Simulation summary

* tetragonal Na3TaS4(100) slab (I-42m), 12.3 Å film: HISS calculated minimum direct band gap 3.381 eV
* rhombohedral InBiSe2(10-10) slab (R-3m), 6.1 Å film: hybrid DFT (HSE06) calculated minimum direct band gap 1.064 eV
* laurionite-type BaHOCl(010) slab, 4.8 Å film: HSE12 calculated minimum direct band gap 6.173 eV
* KLuO2 (P63/mmc), (11-20) surface, 6.7 Å film: hybrid DFT (HSE06) calculated minimum direct band gap 3.101 eV
* KAlS2 (C2/c), (001) surface, 7.6 Å film: hybrid DFT (HSE06) calculated minimum direct band gap 4.041 eV
* scheelite-type LiBiF4(101) slab, 4.8 Å film: DFT (r2SCAN) calculated minimum direct band gap 5.755 eV
* cubic KVCl6(110) slab (F-43m), 13.6 Å film: hybrid DFT (HSE06) calculated minimum direct band gap 2.017 eV
* orthorhombic BeHg2Te3 (Cmc2_1): DFT (LDA) calculated minimum direct band gap 0.291 eV
* HfSn2S4Se2 (C2/m), sheet, 2 layers: HSE12s calculated minimum direct band gap 1.630 eV, hole conductivity effective mass (directional harmonic mean) 0.260 mₑ
* monoclinic Mg2ZnN2(100) slab (C2/m), 18.5 Å film: hybrid DFT (HSE06) calculated minimum direct band gap 1.765 eV
* orthorhombic ScBiO3 (Pnma): N12-SX calculated minimum direct band gap 4.280 eV
* Bi2Sb4SeTe8 (Cm), sheet, 1 layer: HSE06+D3 calculated minimum direct band gap 1.348 eV